DFT results

crystal & space group & case & method & remark & isotropic hyperfine coupling constant of ¹⁷⁷Hf [MHz] & axial hyperfine constant b of hafnium-177 with A∥ = a + 2b [MHz] \\
\hline
monoclinic HfO2 & P21/c & N on O's site next to interstitial F, charge -1, spin 1/2, on the O site with 3 Hf at a mean 2.08 Å, about C1 symmetry, nucleus: Hf with 6 O at 2.04 to 2.27 Å and 1 N at 2.15 Å, 2.15 Å from the atom with the most spin & HSE & this charge is never the stable one; the isotropic part lacks core polarization & -18.4 & -0.60 \\
HfO$_4$Si & I4$_1$/amd & B incorporated on the Si sublattice (BSi), charge +1, spin 1, about C2v symmetry, nucleus: Hf with 8 O at 2.11 to 2.28 Å, 3.99 Å from the atom with the most spin & HSE & a lower, rearranged state exists; the isotropic part lacks core polarization & -4.94 & 0.50 \\
HfZrO4 & Pc & interstitial O, polar orthorhombic phase, Hf and Zr in alternate (001) planes, charge -1, spin 1/2, about C1 symmetry, nucleus: Hf with 8 O at 2.05 to 2.33 Å, 4.32 Å from the atom with the most spin & HSE & this charge is never the stable one; the isotropic part lacks core polarization & 9.09 & 3.81 \\